First-principles data

Formula & System & Theory & Remark & Result \\
\hline
the gas-phase reaction SiH(NMe2)3 + NH3 → Si(NH2)(NMe2)3 + H2 & - & r²SCAN-D4//PBE0-D3(BJ) & - & ΔH(298 K) of reaction -57.5 kJ mol⁻¹ \\
gas-phase reaction AlH2(Me-amd) → AlH + HMe-amd & HMe-amd: N,N'-dimethylacetamidine, Me-amd: N,N'-dimethylacetamidinate & RPBE//PBE0-D3(BJ) & not checked against measurements & enthalpy change for the reaction at 298 K 274.6 kJ mol⁻¹ \\